Task: estimate the r2SCAN result for alpha-Ba2P2O7 (at 600 kelvin).
Answer: 50% thermal conductivity accumulation frequency at 100 nm grain size 48 cm-1 and 90% thermal conductivity accumulation frequency at 100 nm grain size 183 cm-1

Task: estimate the r2SCAN result for HgZn3O4 (Pmn21) (at 300 K).
Answer: 50% thermal conductivity accumulation frequency at 100 nm grain size 112 cm-1 and 90% thermal conductivity accumulation frequency at 100 nm grain size 184 cm-1